PbCdTe2 (lead cadmium telluride) [R3m, No. 160]
functional: HSE03
computed direct gap E_g,dir: 1.833 eV

B6NP5 [Pmm2, No. 25], +3% (001) biaxial strain
functional: DD-RSH-CAM
computed direct gap E_g,dir: 1.577 eV
50th-percentile optical transition energy: 6.988 eV

Pb3Zn4S7 (lead zinc sulfide) [Cm, No. 8]
functional: DFT-HSE06
computed direct gap E_g,dir: 1.983 eV

wurtzite AlN [P63mc], +3.38% shear strain between [11-20] and [1-100]
functional: HISS
computed direct gap E_g,dir: 6.758 eV
hole effective mass m_h* harmonically averaged over directions: 0.699 m₀
strain energy per atom: 5.183 meV/atom
shear stress: 4.796 GPa
experimental value: unstrained AlN (adamantine, P63mc): band gap 6.2 eV (300 K)